With GGA-PBEsol, we obtain for Ti2Ta2Zn in Fmmm a volume of 16.5 Å³/atom.
With PET-MAD-S 1.6 (machine-learned potential), we obtain for SrCd2N2 in P-3m1 a volume of 16.6 Å³/atom.
With PET-MAD-S 1.6+D3(BJ) (machine-learned potential), we obtain for PtSn2Nb2S10 in Cm a volume of 21.6 Å³/atom.
Calculations on CdHg3Ge2Te8 in C2 with PET-MAD-S 1.6 (machine-learned potential) yield a volume of 35.3 Å³/atom.
Calculations on FeZn2 in Cmcm with GGA-PBEsol yield a volume of 12.6 Å³/atom.
Calculations on WPt5Cu4 in P4/mmm with PET-OMat-S (machine-learned potential) yield a volume of 14.2 Å³/atom.
Calculations on BaMg2Ag2Ga2 in R-3m with PET-OMat-S (machine-learned potential) yield a volume of 23.8 Å³/atom.
Calculations on Fr9BiSb2 in Immm with HSE06 yield a volume of 53.9 Å³/atom.
With HSE06, we obtain for Pd10CdNi in C2/m a volume of 15.1 Å³/atom.
Calculations on RhAsP in P2_1 with r²SCAN yield a volume of 16.3 Å³/atom.
Calculations on U2ReAl3 in P6_3/mmc with rVV10 yield a volume of 18.8 Å³/atom.
Calculations on Ba2AuAs in Fm-3m with r²SCAN yield a volume of 31.8 Å³/atom.